Calculated properties

Compound	Case	Functional	Remark	Log10 of the uptake rate on Mo(110) over that on SiO2 (250 °C)
bare Mo(110) versus amorphous SiO2 with 4.1 OH per nm²	initial uptake of MoCl5 after the inhibitor ethanol (100 Pa; a layer with a one-molecule gap in each cell wherever it stays), precursor at 10 Pa	transition-state theory on optB88-vdW//r2SCAN+rVV10 (no better than guessing on published processes)	r2SCAN+rVV10 missed its lab check on sticking probabilities; first steps on ideal surfaces, not a film's selectivity; one patch of a glass that a learned potential made; the slab has a lower form; this approach missed its lab check on selectivity; uptake on Mo(110) is rough	0.0